DFT results

compound, symmetry, functional, result
rhombohedral Be3AlN3, R3m, r2SCAN, density 2.90 g/cm³; energy above competing phases 86 meV/atom; cohesive energy 5.44 eV/atom
Li3Pt4Al, P-6m2, r2SCAN, density 12.20 g/cm³; energy above competing phases 192 meV/atom; cohesive energy 4.51 eV/atom; states at Fermi level 0.43 per eV per atom
triclinic thallium tetrachloroaurate, P-1, r²SCAN+rVV10, density 5.53 g/cm³; energy above competing phases 38 meV/atom; cohesive energy 2.66 eV/atom
hexagonal YRh4Be6, P-6m2, r2SCAN, density 6.79 g/cm³; energy above competing phases 270 meV/atom; cohesive energy 4.80 eV/atom; states at Fermi level 0.33 per eV per atom